Simulation summary

* In2O3 in the amorphous state, O atom (neighbours In at 2.01 Å (which has 5 O), In at 2.06 Å (5 O), In at 2.12 Å (6 O); 2.94 Å from the defect) at an O vacancy (charge +2; the missing O was bonded to 4 In; nearest metals In at 2.5 Å, In at 2.6 Å, In at 2.6 Å, In at 2.8 Å and In at 3.3 Å): LAK with a full core hole on r2SCAN geometries (remark: such values missed their lab check; a learned potential made the glass) defect-induced shift of the same atom's O K-edge onset -0.16 eV, O K-edge absorption centroid shift relative to the same atom without the defect 0.30 eV
* gaseous SiClI2⁺, singlet, cation of: chlorodiiodosilyl radical: ωB97X-D3(BJ) ZPVE 0.120 eV
* opening of the surface-bound cyclo[SiSiSi] ring into an adsorbed SiSiSi chain on the (321) face of molybdenum: r2SCAN+rVV10//rev-vdW-DF2 (remark: the same calculation in rev-vdW-DF2 missed its lab check; an adsorbate's atoms are at most weakly bonded to each other; the saddle has no imaginary mode on a rigid slab) forward activation barrier from the adsorbed reactant 0.12 eV
* surface obtained from bare rutile TiO2(110) by removing 2.6 O per nm² and incorporating 2 Br for every O lost, reaction O(surface) + 2 HBr(g) → 2 Br(surface) + H2O(g), lateral cell area of 1.15 nm²: r2SCAN+rVV10 (remark: not checked against measurements; a rebuilt layer, which a real surface needn't reach; sensitive to the slab's thickness) avg. reaction energy, zero to current coverage -1.07 eV, mean ΔE_rxn from 1.7 nm⁻² up to this coverage -0.68 eV
* Ga2O3 in the amorphous state, O atom (bonded to 3 Ga at 1.88 to 2.06 Å), pristine structure from quench run 1: LAK on r2SCAN geometries (remark: such values missed their lab check; a learned potential made the glass) ¹⁷O C_Q 4.92 MHz
* Cr in place of Al at the 180° domain wall on (21-30) in wurtzite AlN, an IDB* with a kink every 2½ cells, whose step moves those kinks, charge 0, one defect per 82 Å² of wall: r2SCAN on r2SCAN+rVV10 geometries (remark: not checked against measurements) domain-wall step barrier through the defect, easier direction 0.839 eV, activation energy for the domain wall to step through the defect (harder direction) 0.847 eV, largest overall uphill energy for the domain wall to get past the defect, easier of the two directions 1.253 eV, overall energy barrier for the domain wall to pass the defect, harder direction 1.299 eV, barrier to domain-wall motion in the defect-free reference, same wall area 1.027 eV
* tetragonal (P42/nmc) ZrO2 co-doped with 6.25 at.% Si and 6.25 at.% Ce (cation basis), unstressed, disorder represented by a single Zr28Si2Ce2O64 quasirandom cell: LDA (remark: not checked against measurements) shortest axis of the pseudocubic unit cell 5.050 Å, intermediate pseudo-cubic cell parameter 5.074 Å, longest pseudocubic lattice parameter 5.075 Å
* YSi (yttrium monosilicide) (Cmcm), paired Y and Si vacancies: RPBE (remark: not checked against measurements) binding energy for Si vacancy and Y vacancy (energy released on pairing) 0.69 eV
* clean C54-TiSi2(001), reaction [C4H9S]* + Ru(tmm)(CO)3 → [C4H9S]Ru(tmm)(CO)2* + CO (Ru(tmm)(CO)3 = tricarbonyl(trimethylenemethane)ruthenium) at a full inhibitor layer of butanethiol (bound by BuSH → C4H9S* + H*; 5.1 per nm²), less one molecule per cell,, lateral cell area: 1.57 nm²: r2SCAN+rVV10 (remark: an unconfirmed saddle; the slab has a lower form) reacting Ru···S separation at the transition state 3.25 Å, reacting Ru···C separation at the transition state 2.84 Å
* amorphous oxide with a metal composition of In:Ga:Zn = 3:2:1, In atom (bonded to 5 O; to 6 O without the defect; 3.15 Å from the defect) at an O vacancy holding two H (charge +2; as one H on metal and a hydroxyl; the missing O was bonded to 2 In, 1 Ga and 1 Zn; nearest metals Ga at 1.9 Å, Zn at 2.4 Å, In at 2.7 Å, In at 3.0 Å and In at 3.7 Å): r2SCAN (remark: such values missed their lab check, which had only other elements; a learned potential made the glass) ¹¹⁵In NQCC (C_Q) 230 MHz, asymmetry parameter η of the electric field gradient tensor 0.43
* Ti-site Sn in amorphous Ti42C17N41, averaged over the different sites: RPBE on r2SCAN geometries (remark: not checked against measurements; a learned potential made the glass; some hops differ from the host atom's; some hops end in hardly any well; sites were chosen for an easy hop of the host's atom) ΔEa vs Ti self-diffusion, vacancy hop (barrier difference − binding) -1.36 eV
* Si(111), with one H on each top Si atom, etch step H(g) → H (on the site's own Si), with the surface's Si-Si (the named bond) parted, which frees SiH2(OH)2 (the first reaction of H• near the Si-Si back bond of (*Si)SiH(OH)2), 1.15 nm² cell: r2SCAN+rVV10 silicon-hydrogen distance in the transition-state geometry, for the bond that forms 1.82 Å, lower bound on the imaginary frequency of the transition state 371 cm-1
* amorphous oxide with a metal composition of In:Ga:Zn = 4:1:1, O atom (bonded to 2 In and 1 Zn; 3.17 Å from the defect) at interstitial H (charge -1; as H on metal; nearest metals In at 1.8 Å, In at 2.1 Å, Zn at 2.2 Å, Zn at 2.8 Å and Ga at 3.0 Å): LAK on r2SCAN geometries (remark: such values missed their lab check; a learned potential made the glass; the structure isn't a minimum in HSE06; usually not the lowest form at this charge) ¹⁷O C_Q 1.93 MHz
* the reaction TaF5* + AlI3* → AlFI3* + TaF4* on Al-terminated Al3Ta(110): optB88-vdW//rev-vdW-DF2 (remark: this method puts whole depositions too far uphill; an adsorbate has partly split) reaction energy E_rxn, non-interacting separate adsorbates 0.29 eV
* amorphous indium gallium oxide with an atomic In:Ga ratio of 3:1, O atom (bonded to 4 In at 2.16 to 2.28 Å), pristine structure from quench run 2: HSE06 on r2SCAN geometries (remark: such values missed their lab check; a learned potential made the glass) ¹⁷O C_Q 1.59 MHz
* hexagonal wurtzite AlN having Mg on 6.25% of its cation sites and compensating vacancies on 2.08% of its N sites, zero pressure, one Al45Mg3N47 SQS, single-domain state: PBEsol (remark: not checked against measurements) piezoelectric coefficient e33 1.70 C m⁻², piezoelectric coefficient e31 -0.60 C m⁻², piezoelectric coefficient e15 -0.36 C m⁻², e31,f -1.18 C m⁻²
* Ti2AlN (P63/mmc), Mo interstitial defect: PBEsol on r2SCAN geometries (remark: not checked against measurements; it pushes an atom of Al off its site) solution energy of Mo relative to bulk Mo 3.45 eV
* Σ57 (871)[-111] symmetric tilt grain boundary in bcc W: PBEsol + Landauer transport (remark: the same calculation in r2SCAN missed its lab check) resistance-area product 0.932 fΩ m², mean probability of electron backscattering at the interface 45.4 %, ballistic Landauer conductance per unit area 0.4874 ×10¹⁵ S/m²
* gaseous Ag(NH3), name: amminesilver: ωB97X-D3(BJ) Ag–N distance 2.497 Å
* a single Al adatom at an A step (with a square microfacet), with Co in every second site of its edge, of Al(111): PBEsol (remark: the same calculation in r2SCAN+rVV10 missed its lab check on barriers; a lower route may have been missed; the adatom is metastable, as it's lower once it enters or rearranges the surface; it may sink or react before it hops; the clean slab's structure differs between functionals; the added element's arrangement is assumed) step-edge crossing barrier for a downward hop, referenced to the adatom at the upper edge 0.430 eV, exchange barrier for interlayer transport down the step, measured from the upper-edge site 0.451 eV
* amorphous oxide with a metal composition of In:Ga:Zn = 2:1:3, O atom (bonded to 2 In and 1 Ga at 1.89 to 2.23 Å), pristine structure from quench run 2: r2SCAN with semicore states (remark: such values missed their lab check; a learned potential made the glass) ¹⁷O C_Q 4.98 MHz
* scission of surface-bound SiF(CH3)3 into surface-bound SiF(CH3)2 and CH3 on Ru(0001): RPBE//rev-vdW-DF2 apparent activation energy relative to the gas-phase reactant 1.94 eV
* gaseous CrF2, name: chromium difluoride: CCSD(T)//ωB97X-D3(BJ) (remark: not checked against measurements) VIE 10.16 eV, AIE 9.82 eV, VEA 1.11 eV, adiabatic electron affinity (EA_a) 1.58 eV, anion vertical detachment energy 1.83 eV
* insertion NiCl2(g) + SiH2(g) → Ni(SiH2Cl)Cl(g): r2SCAN-D4 on a saddle from the learned potential OrbMol-v2 (remark: not checked against measurements; DFT didn't confirm this saddle) singlet transition-state energy without ZPE relative to the free reactants 51.9 kJ mol⁻¹
* the gas-phase dissociative electron attachment e⁻ + Mo(C6H6)(CO)2 → Mo(C6H6)(CO)⁻ + CO: ωB97M-V//ωB97X-D3(BJ) (remark: not checked against measurements) thermochemical threshold at 0 K 1.27 eV
* amorphous oxide with a metal composition of In:Ga:Zn = 5:1:3, O atom (neighbours Zn at 1.91 Å (which has 4 O), In at 2.06 Å (3 O), In at 2.16 Å (6 O), Zn at 2.21 Å (5 O); 3.43 Å from the defect) at an O vacancy holding one H (charge 0; as H on metal; the missing O was bonded to 2 In, 1 Ga and 1 Zn; nearest metals Ga at 2.0 Å, In at 2.1 Å, In at 2.2 Å, Zn at 2.4 Å and In at 3.4 Å): r2SCAN (remark: not checked against measurements; a learned potential made the glass; this form is never the stable one in HSE06) ¹⁷O isotropic hyperfine coupling constant -25.0 MHz, ¹⁷O hyperfine principal value (smallest in magnitude) -15.1 MHz, intermediate-magnitude principal value of the ¹⁷O hyperfine tensor -15.3 MHz, ¹⁷O hyperfine principal value (largest in magnitude) -44.7 MHz
* adlayer of atomic O on Si-terminated MnP-type RhSi(011) (axes b < a < c), simulation cell of 1.58 nm² in the surface plane: rev-vdW-DF2 (remark: not checked against measurements; lies above a mixture of thinner and denser layers in rev-vdW-DF2) mean energy of formation per adsorbate from O2(g) at 2.5 per nm² -2.30 eV
* amorphous gallium zinc oxide with an atomic Ga:Zn ratio of 2:1, Ga atom (neighbours O at 1.79, 1.89, 1.89 and 1.89 Å; nearest metal Ga at 2.84 Å; 4.25 Å from the defect) at an O vacancy (charge +1; the missing O was bonded to 3 Ga; nearest metals Ga at 1.8 Å, Ga at 1.9 Å, Ga at 2.7 Å, Ga at 3.4 Å and Zn at 3.4 Å): LAK on r2SCAN geometries (remark: a learned potential made the glass; this form is never the stable one in HSE06) integrated s spin density within the atom's PAW sphere 0.004 electrons, p component of the local spin magnetization in the PAW sphere 0.004 electrons, net spin of d character in the atom's projector augmented-wave sphere 0.001 electrons
* Ni-terminated δ-Ni2Si(100) with a flat, clean surface, cut with its top layer 0.63 Å above the next (Ni) layer, termination variant 1, primitive surface cell: r2SCAN first interlayer spacing relaxation (negative if contracted) 3.2 %
* fluorinated α-Al2O3(0001), with 15.3 bridging F per nm², recoil ejection of O from the surface, one trajectory with 23.24 eV imparted along the outward normal to O lying 2.07 Å below the uppermost atom and held to the surface by 4 O-Al bonds, 1.37 nm² surface cell at 0 K: r2SCAN molecular dynamics F_restoring on O at t = 58.33 fs 0.06 eV/Å, F_restoring on O at t = 73.47 fs 0.12 eV/Å, F_restoring on O at t = 91.91 fs 0.05 eV/Å, F_restoring on O at t = 106.66 fs 0.08 eV/Å
* ordered Sc0.125Al0.875N (Cm), Si replacing N, chemically ordered alloy, 2a site, 4 Al neighbors, mean bond length 1.94 Å: DD-RSH-CAM (remark: this method missed its lab check on levels) ZPL energy for hole capture by the -1 charge state 3.27 eV, reorganisation energy λ for hole capture by a centre of charge -1 0.64 eV, average phonon energy for hole capture in charge state -1 75 meV, Huang–Rhys factor (lower bound) for hole capture in the -1 charge state 8.5, classical NMP hole-capture barrier (initial charge state -1) 2.70 eV, emission peak energy for radiative hole capture in charge state -1 2.63 eV
* m-ZrO2(-111) with 4.5 bridging OH nm⁻², after Br substitution of 4.5 OH nm⁻², lateral cell area of 1.33 nm²: HSE06//r2SCAN+rVV10 VBM position of the slab on the absolute vacuum scale -7.68 eV, absolute conduction band edge energy of the slab (vacuum scale) -3.40 eV